| Formula | Space group | Method | Result |
|---|---|---|---|
| rubidium triborate (RbB3O5) | C2/c | DFT (r2SCAN) | EFG Vzz (Rb) -8.58 ×10²¹ V/m²; EFG asymmetry parameter η at the Rb site 0.32; Rb quadrupolar coupling magnitude 27.7 MHz; maximum rubidium nuclear quadrupole resonance (NQR) frequency 14.1 MHz |
| Rh2Zn3Sn2 | P63/mmc | DFT (r2SCAN) | EFG Vzz (Sn) -2.16 ×10²¹ V/m²; EFG asymmetry parameter η at the Sn site 0.00 |
| CuMgInF6 | P42nm | DFT (r2SCAN) | EFG Vzz (Cu) 1.59 ×10²¹ V/m²; EFG asymmetry parameter η at the Cu site 0.18; Cu quadrupolar coupling magnitude 8.47 MHz; maximum copper nuclear quadrupole resonance (NQR) frequency 4.26 MHz; EFG Vzz (Mg) 0.65 ×10²¹ V/m²; EFG asymmetry parameter η at the Mg site 0.50 |
| KInCl2F2 | P4/mmm | DFT (r2SCAN) | EFG Vzz (F) 13.6 ×10²¹ V/m²; EFG asymmetry parameter η at the F site 0.04 |
| Sr2Pt4Ga3As | P-4m2 | DFT (r2SCAN) | EFG Vzz (Sr) -1.19 ×10²¹ V/m²; EFG asymmetry parameter η at the Sr site 0.05; Sr quadrupolar coupling magnitude 8.78 MHz; maximum strontium nuclear quadrupole resonance (NQR) frequency 1.46 MHz; EFG Vzz (As) -7.08 ×10²¹ V/m²; EFG asymmetry parameter η at the As site 0.00 |
| Cd2ZnTe2Se | Cmc21 | r2SCAN+rVV10 | EFG Vzz (Cd) -1.09 ×10²¹ V/m²; EFG asymmetry parameter η at the Cd site 0.35; EFG Vzz (Zn) -1.01 ×10²¹ V/m²; EFG asymmetry parameter η at the Zn site 0.24; Zn quadrupolar coupling magnitude 2.99 MHz; maximum zinc nuclear quadrupole resonance (NQR) frequency 0.887 MHz |
| Ni3Pt3Ga2 | Pmmm | DFT (r2SCAN) | EFG Vzz (Ga) 1.30 ×10²¹ V/m²; EFG asymmetry parameter η at the Ga site 0.14; Ga quadrupolar coupling magnitude 5.36 MHz; maximum gallium nuclear quadrupole resonance (NQR) frequency 2.69 MHz |
| aluminum tantalate (AlTaO4) | C2/m | DFT (r2SCAN) | EFG Vzz (Al) -0.85 ×10²¹ V/m²; EFG asymmetry parameter η at the Al site 0.44; Al quadrupolar coupling magnitude 3.02 MHz; maximum aluminum nuclear quadrupole resonance (NQR) frequency 0.874 MHz; EFG Vzz (Ta) 5.93 ×10²¹ V/m²; EFG asymmetry parameter η at the Ta site 0.01 |
| Zn6GaAl5 | Cmmm | DFT (r2SCAN) | EFG Vzz (Ga) 2.24 ×10²¹ V/m²; EFG asymmetry parameter η at the Ga site 0.26; Ga quadrupolar coupling magnitude 9.25 MHz; maximum gallium nuclear quadrupole resonance (NQR) frequency 4.67 MHz |
| Er2Co(SO4)2(TeO3)2 | P-1 | r2SCAN+U | EFG Vzz (Co) 10.5 ×10²¹ V/m²; EFG asymmetry parameter η at the Co site 0.39; Co quadrupolar coupling magnitude 106 MHz; maximum cobalt nuclear quadrupole resonance (NQR) frequency 22.4 MHz; EFG Vzz (Te) -49.3 ×10²¹ V/m²; EFG asymmetry parameter η at the Te site 0.12 |
| Mg3Pd2Al | Fd-3m | DFT (r2SCAN) | EFG Vzz (Mg) -1.76 ×10²¹ V/m²; EFG asymmetry parameter η at the Mg site 0.39; Mg quadrupolar coupling magnitude 8.46 MHz; maximum magnesium nuclear quadrupole resonance (NQR) frequency 2.47 MHz; EFG Vzz (Pd) -6.41 ×10²¹ V/m²; EFG asymmetry parameter η at the Pd site 0.00 |
| FrZnAmSe3 | Cmcm | r2SCAN+rVV10 | EFG Vzz (Fr) 13.0 ×10²¹ V/m²; EFG asymmetry parameter η at the Fr site 0.70; EFG Vzz (Zn) -3.71 ×10²¹ V/m²; EFG asymmetry parameter η at the Zn site 0.04; Zn quadrupolar coupling magnitude 10.9 MHz; maximum zinc nuclear quadrupole resonance (NQR) frequency 3.28 MHz |